Calculated properties

With r²SCAN ΔSCF on r²SCAN+rVV10 geometries, we obtain for a surface Ti atom (bonded to 5 N, and to Si of the adsorbate; 0.1 Å below the adsorbate-free surface's top heavy atom) beside intact adsorbed Si2Cl6 on bare TiN(100) (coverage 0.86 per nm²) (remark: its lab check passed, but had no case like this; partly dissociated, with a bond stretched by over 18%) a ΔEB(Ti 2p3/2) relative to the substrate line of -0.08 eV, a Ti 2p3/2 core-level shift excluding final-state screening, relative to the same line of the substrate of -0.08 eV and a ΔBE_final(Ti 2p3/2) vs. substrate peak of 0.00 eV.